{"formula": "one molybdenum atom on an unsupported 1T-HfSe2 monolayer with two selenium vacancies, one on each side, at the closest possible distance", "xc": "rev-vdW-DF2 on r2SCAN+rVV10 geometries", "remark": "not checked against measurements; may not be converged; the empty opening is metastable", "barrier to pass through the sheet from its deepest site [eV]": 1.02}
{"formula": "one Zr atom on free-standing monolayer 1H-MoSe2 with two neighbouring empty Se columns", "xc": "rev-vdW-DF2 on r2SCAN+rVV10 geometries", "remark": "not checked against measurements; leaving the opening costs more; at its deepest site the atom has taken the place of one Mo, which it pushed off", "barrier to pass through the sheet from its deepest site [eV]": 0.76}
{"formula": "one Sc atom on free-standing monolayer 1H-MoSe2 with O in place of one Se of the upper face", "xc": "r2SCAN+rVV10", "remark": "not checked against measurements", "barrier to pass through the sheet from its deepest site [eV]": 2.79}
{"formula": "InSe monolayer, free-standing, with one top-side Se point vacancy and one Mn atom", "xc": "HSE06+rVV10 on r2SCAN+rVV10 geometries", "remark": "not checked against measurements; assumes that the spin changes freely; leaving the opening costs more", "barrier to pass through the sheet from its deepest site [eV]": 0.94}